{"compound": "Ba3Se8V2", "space_group": "I-43d, No. 220", "method": "HSE06", "computed electronic band gap [eV]": 2.1}
{"compound": "AgLiPbS4Si", "space_group": "I-4, No. 82", "method": "HSE06+D3", "computed electronic band gap [eV]": 2.2}